CaCuO2 in P4/mmm, tetragonal was studied in r2SCAN+SOC, where its density of states N(E) averaged over approximately EF ± 0.4 eV equals 0.168 states/eV per atom.

Within SevenNet-l3i5 (machine-learned potential), arsenic incorporated on the sulfur sublattice in MnS in R-3m, rhombohedral (1 of 14 replaced) is found to have a substitution energy of 1.6 eV.

Within r2SCAN, vanadium incorporated on the hafnium sublattice in AlB2-type HfB2 in P6/mmm, hexagonal (1 of 8 replaced) is found to have a cell length a of 3.115 Å, a lattice parameter c of 3.439 Å, an average distance from the impurity site to the 12 nearest atoms of 2.459 Å and a relative change in volume per atom of -2.281 %.

Within PBE, the (11-20) surface of CdZnTe2 in P3m1 (6.8 Å film) is found to have a surface energy per unit area of 0.2 J m⁻².

Within PET-OMat-S (machine-learned potential), a neutral indium-on-antimony antisite (next to 4 In) in ordered In0.8Ga0.2Sb in I-4, tetragonal (30-atom supercell, elemental reference states) is found to have an energy of formation of 1.3 eV.

Within AM05, CdZn5S2O4 in P3m1, trigonal is found to have a calculated band gap of 0.0 eV.

Ta4CN in P-3m1, trigonal was studied in r2SCAN, where its density of states N(E) averaged over approximately EF ± 0.4 eV equals 0.345 states/eV per atom.

Within LDA (VWN), PbSe in Cmcm is found to have a calculated band gap of 0.6 eV. When PbSe (cubic, Fm-3m) is measured, the band gap is 0.28 eV (direct).